crystal & symmetry & functional & remark & net magnetic moment μ [μB/atom] \\
\hline
LuCu3O3 & Im-3 & r²SCANh & - & 0.0 \\
KSr$_2$As & #166 & r²SCAN+rVV10 & the magnetic order is undecided & 0.1 \\
Pt$_3$TiO$_8$ & #2 & r²SCAN+U & - & 0.0 \\
KMgP$_7$ & #144 & r2SCAN & - & 0.0 \\
Cu$_2$Pt$_3$O$_8$ & #12 & r²SCAN+U & - & 0.0 \\
IrPtP$_3$S & #4 & r2SCAN & - & 0.0 \\
LiBa2Sr2CeCd4As7 & R3m & r2SCAN & - & 0.0 \\
TiWN$_2$ & #187 & r2SCAN & - & 0.0 \\
YSb$_3$S$_6$ & #31 & r2SCAN & - & 0.0 \\
Ba$_2$Pd$_2$Au & #63 & r2SCAN & - & 0.0 \\
Mg$_2$ZnO$_3$ & #164 & r2SCAN & - & 0.0 \\
MgSnTe$_2$ & #186 & r²SCAN+rVV10 & - & 0.0 \\
MgBe$_3$Te$_4$ & #5 & r²SCAN+rVV10 & - & 0.0 \\
O'3-NaNiO$_2$ & - & r²SCAN+U & - & 0.0 \\
K$_3$AgAl$_4$O$_8$ & #19 & r²SCAN+rVV10 & - & 0.0 \\
CrTiNbO6 & P-421m & r2SCAN & the magnetic order is undecided & 0.3 \\